Computed values

GGA-PBEsol run on Fe4PtPdNi2 (Cmmm) finished: Poisson's ratio from the Hill-averaged bulk and shear moduli = 0.306, v_L (polycrystal) = 5.594 km s⁻¹, isotropic aggregate V_S = 2.958 km s⁻¹, Debye temperature from elastic constants = 428.9 K
r²SCAN run on rhombohedral Al₆AsN₅ (No. 146), +1% biaxial strain parallel to (0001) finished: orientationally averaged effective hole mass (harmonic average) = 0.836 m_0, total energy per atom referenced to zero strain = 2.714 meV/atom, mean biaxial stress (tension positive) = 3.734 GPa